{"formula": "ferroelectric lithium metatantalate", "case": "-2.4% biaxial strain parallel to (0001)", "xc": "DFT-PBE", "strain perpendicular to the (0001) plane [%]": 1.509}
{"formula": "gallium mononitride", "case": "+1.2% biaxial strain parallel to (0001)", "xc": "DFT-PBE", "strain perpendicular to the (0001) plane [%]": -0.525}
{"formula": "InGa4AlP6", "sg": "R3", "case": "+2% biaxial strain parallel to (0001)", "xc": "DFT-PBEsol", "strain perpendicular to the (0001) plane [%]": -0.839}
{"formula": "CoNi2Si6", "sg": "P-3m1", "case": "+0.5% biaxial strain parallel to (0001)", "xc": "DFT-PBE", "strain perpendicular to the (0001) plane [%]": -0.237}
{"formula": "ZrTiS2Se2", "sg": "P3m1", "case": "-1% biaxial strain in the (0001) plane", "xc": "PBE+D3(BJ)", "strain perpendicular to the (0001) plane [%]": 0.769}
{"formula": "Li2TaNbO6", "sg": "R-3", "case": "+0.8% biaxial strain parallel to (0001)", "xc": "DFT-PBEsol", "strain perpendicular to the (0001) plane [%]": -0.580}
{"formula": "Sr2CaO3", "sg": "P-3m1", "case": "-1.2% biaxial strain parallel to (0001)", "xc": "DFT-PBE", "strain perpendicular to the (0001) plane [%]": 0.708}
{"formula": "Zn3S2Se", "sg": "P3m1", "case": "+1.5% biaxial strain parallel to (0001)", "xc": "DFT (r2SCAN)", "strain perpendicular to the (0001) plane [%]": -0.889}
{"formula": "rhombohedral Ba2BiTaO6", "case": "-1% biaxial strain parallel to (0001)", "xc": "DFT-PBE", "strain perpendicular to the (0001) plane [%]": 1.038}
{"formula": "δ-molybdenum mononitride", "sg": "P63mc", "case": "-1% biaxial strain parallel to (0001)", "xc": "DFT-PBE", "strain perpendicular to the (0001) plane [%]": 0.594}
{"formula": "LiBiPb2O6", "sg": "R3", "case": "-0.5% biaxial strain parallel to (0001)", "xc": "DFT-PBEsol", "strain perpendicular to the (0001) plane [%]": 0.438}
{"formula": "CdZnSn2O6", "sg": "R3", "case": "-1% biaxial strain in the (0001) plane", "xc": "DFT-PBE", "strain perpendicular to the (0001) plane [%]": 0.927}